crystal	system	theory	remark	result
Al(CH3)3 adsorbed on Al-terminated Ni2Al3(10-11)	-	rev-vdW-DF2	this method missed its lab check; some starts fell apart, so it may be short-lived	adsorption energy (negative if bound) -1.17 eV; formation energy (against Al(s), CH4(g) and H2(g)) 0.84 eV
Cu(hfac)(vtms) adsorbed on Al/Cu-terminated θ-CuAl2(101)	hfac: hexafluoroacetylacetonate, vtms: vinyltrimethylsilane, SiC5H12	optB88-vdW//rev-vdW-DF2	the same calculation in rev-vdW-DF2 missed its lab check; some starts fell apart, so it may be short-lived	adsorption energy (negative if bound) -2.48 eV; formation energy (against Cu(s), CH4(g), SiH4(g), H2O(g), HF(g) and H2(g)) 10.07 eV